First-principles data

compound, space group, system, functional, remark, vertical photoionization energy for electron emission from charge state 0 [eV]
β-Ga2O3, C2/m, "Pb on Ga's site, on the Ga site with 6 O neighbours at a mean 2.00 Å, net spin 0 μB at charge +1 and 1 μB at charge 0", r²SCAN, one charge is never the lowest (negative U); such energies were too low in their lab check, 1.66